DFT results

Crystal  Space group  Case  Method  Remark  Result  experimental value
Zn<sub>6</sub>CuMn  P4/mmm, tetragonal  -1% biaxial strain in the (001) plane  r2SCAN meta-GGA  -  density of electronic states g(E) within roughly 0.2 eV on either side of the Fermi level 0.277 states/eV per atom; spin polarisation near the Fermi level -24.99 %; maximum site-projected spin moment 3.658 Bohr magnetons; mean in-plane normal stress in the tension-positive convention -0.280 GPa  -
InNb<sub>4</sub>C<sub>2</sub>Se  P-6m2, hexagonal  -  HSE06 hybrid DFT  -  density of electronic states g(E) within roughly 0.2 eV on either side of the Fermi level 0.315 states/eV per atom  -
CsVBr6  C2/m  -  DFT (PBEsol)  without LO-TO splitting  highest phonon wavenumber at q = 0 (without LO–TO splitting) 217 cm^-1  -
NiAu  Pm-3m, cubic  -  PBEsol+DMFT  -  calculated bandgap energy 0.00 eV  -
MoGeO<sub>2</sub>  R-3m, rhombohedral  -  HSE12s  doubtful  density of electronic states g(E) within roughly 0.2 eV on either side of the Fermi level 0.268 states/eV per atom  -
LaCsTe<sub>2</sub>  R3m, rhombohedral  -  SCAN  -  average electron effective mass 0.65 m₀  -
Ti<sub>5</sub>NbC<sub>6</sub>  P-3m1, trigonal  -  r2SCAN meta-GGA  -  ab-plane electron-phonon resistivity at 300 K 25.69 μΩ·cm; phonon contribution to the c-axis resistivity at 300 K 23.57 μΩ·cm; dimensionless electron–phonon coupling λ<sub>el</sub>-ph 0.462; 300 K electron mean free path 7.318 nm  -
AuZrCl<sub>6</sub>  P-1, triclinic  -  r2SCAN+D3(BJ)  -  density of electronic states g(E) within roughly 0.2 eV on either side of the Fermi level 0.565 states/eV per atom  -
Ca<sub>4</sub>OS<sub>3</sub>  Pmn2<sub>1</sub>, orthorhombic  +1.2% shear strain between [100] and [010]  PBE0  -  calculated bandgap energy 4.58 eV  -
SbNbO<sub>4</sub>  P2<sub>1</sub>/c, monoclinic  -  r2SCAN meta-GGA  -  mean clamped-ion dielectric constant 5.220; mean long-wavelength refractive index 2.285  SbNbO4 (stibiocolumbite, Pna21): refractive index = 2.419 (single crystal, at 589 nm, middle principal value)
n = 2 Ruddlesden–Popper Hf<sub>2</sub>Ba<sub>3</sub>S<sub>7</sub>  -  -  PET-OMat-S (machine-learned potential)  -  V/N 26.8 Å³ per atom  -
AuRuF<sub>6</sub>  R-3, rhombohedral  -  WC  not the ground state; doubtful: it includes the strain energy of another functional's geometry  formation energy from the elements -1.36 eV atom⁻¹  -
Mg<sub>3</sub>BN<sub>3</sub>  P4/mmm, tetragonal  -1% biaxial strain in the (001) plane  HSE06 hybrid DFT  -  calculated direct band gap 1.605 eV  -
LiBaIrH6  F-43m  -  revTPSS  -  formation energy from the elements -0.44 eV atom⁻¹  -
IrCu  Pm-3m  -  DFT (PBEsol)  -  K<sub>0</sub> 272 GPa  -
CaIr2SiGe  I4mm  -  SevenNet-l3i5 (machine-learned potential)  -  C<sub>44</sub> 43.99 GPa; Poisson's ratio (Voigt–Reuss–Hill average) 0.323; polycrystalline P-wave velocity 4.416 km s⁻¹; transverse sound velocity v<sub>t</sub> of the polycrystalline aggregate 2.259 km s⁻¹; Debye temperature from elastic wave velocities 288.7 K  -